Calculated properties

c-Si, (B_Si–Mn_i) defect complex, charge 0, spin 2, about Cs symmetry, nucleus: Si with 4 Si at 2.35 to 2.46 Å and 1 Mn at 2.46 Å, 2.46 Å from the atom with the most spin, mean of 2 alike by HSE06 hybrid DFT (remark: the isotropic part lacks core polarization) => Si-29 contact hyperfine constant 5.29 MHz, anisotropic part b of the silicon-29 hyperfine interaction (where A∥ = a + 2b) 1.39 MHz
4H-SiC in P63mc, Al on Si's site next to a vacancy of C, 4H polytype, charge 0, spin 1/2, on the hexagonal site of C and the quasi-cubic site of Si, about Cs symmetry, nucleus: Si with 4 C at 1.88 to 1.89 Å, 6.27 Å from the atom with the most spin, mean of 2 alike by DD-PBE0 on HSE06 geometries (remark: the isotropic part lacks core polarization) => Si-29 contact hyperfine constant -15.6 MHz, anisotropic part b of the silicon-29 hyperfine interaction (where A∥ = a + 2b) -1.12 MHz
HfO4Si in I4_1/amd, tetragonal, point defect B_Si, charge 0, spin 1/2, about Cs symmetry, nucleus: Si with 4 O at 1.62 to 1.63 Å, 3.2 Å from the atom with the most spin by r²SCAN on HSE06 geometries (remark: the isotropic part lacks core polarization) => Si-29 contact hyperfine constant 1.43 MHz, anisotropic part b of the silicon-29 hyperfine interaction (where A∥ = a + 2b) -0.33 MHz
β-Si3N4 in P63/m, vacancy of N next to interstitial H, charge -1, spin 1/2, on the N site with 3 Si at a mean 1.74 Å, about C1 symmetry, nucleus: Si with 1 H at 1.71 Å and 3 N at 1.77 to 1.81 Å, 2.93 Å from the atom with the most spin by PBEsol on HSE06 geometries (remark: this charge is never the stable one; the isotropic part lacks core polarization) => Si-29 contact hyperfine constant -415 MHz, anisotropic part b of the silicon-29 hyperfine interaction (where A∥ = a + 2b) -19.7 MHz
N2OSi2 in Cmc2_1, orthorhombic, (V_Si–H_i) defect complex, charge -2, spin 1/2, about C1 symmetry, nucleus: Si with 1 O at 1.62 Å and 3 N at 1.69 to 1.75 Å, 1.69 Å from the atom with the most spin by r²SCAN on HSE06 geometries (remark: the isotropic part lacks core polarization) => Si-29 contact hyperfine constant 35.5 MHz, anisotropic part b of the silicon-29 hyperfine interaction (where A∥ = a + 2b) -1.64 MHz
zinc-blende Si0.5Ge0.5, (V_Si–H_i) defect complex, an ordered alloy, charge -2, spin 1/2, about Cs symmetry, nucleus: Si with 4 Ge at 2.40 Å, 6.22 Å from the atom with the most spin, mean of 2 alike by DD-PBE0 on HSE06 geometries (remark: the isotropic part lacks core polarization) => Si-29 contact hyperfine constant -7.02 MHz, anisotropic part b of the silicon-29 hyperfine interaction (where A∥ = a + 2b) -0.99 MHz
alpha-quartz O2Si, (Ge_Si–P_Si) defect complex, charge 0, spin 1/2, about C1 symmetry, nucleus: Si with 4 O at 1.60 to 1.62 Å, 3.19 Å from the atom with the most spin by DD-PBE0 on HSE06 geometries (remark: this charge is never the stable one; the isotropic part lacks core polarization) => Si-29 contact hyperfine constant -28.6 MHz, anisotropic part b of the silicon-29 hyperfine interaction (where A∥ = a + 2b) -1.71 MHz